{"formula": "Mn2TiS4", "sg": "Cm", "case": "biaxially strained by -0.8% in the (001) plane", "xc": "PBEsol", "mean atomic volume [Å3/atom]": 14}